Calculated properties

[G0W0 from r²SCAN, with spin-orbit coupling where it matters, at 300 K] Hf3TeSe5 in P31m, start: r²SCAN, carriers: electrons: conduction-band density of states mass from G₀W₀ = 1.86 mₑ
[G0W0 from r²SCAN, with spin-orbit coupling where it matters, at 300 K] 1T-PtS2: conduction-band density of states mass from G₀W₀ = 1.38 mₑ
[G0W0 from r²SCAN, with spin-orbit coupling where it matters, at 300 K] TlYTe4 in I4/mcm, start: r²SCAN, carriers: electrons: conduction-band density of states mass from G₀W₀ = 1.59 mₑ
[G0W0 from r²SCAN, with spin-orbit coupling where it matters, at 300 K] NaSc2PS2 in P-3m1: conduction-band density of states mass from G₀W₀ = 1.41 mₑ
[G0W0 from r²SCAN, with spin-orbit coupling where it matters, at 300 K] ZnIn2Ga2As4Te in P1, start: r²SCAN, carriers: electrons: conduction-band density of states mass from G₀W₀ = 0.06 mₑ
[G0W0 from r²SCAN, with spin-orbit coupling where it matters, at 300 K] HfGeSe3 in Pnma: conduction-band density of states mass from G₀W₀ = 1.66 mₑ
[G0W0 from r²SCAN, with spin-orbit coupling where it matters, at 300 K] Na4ZnP2 in R-3m: conduction-band density of states mass from G₀W₀ = 0.22 mₑ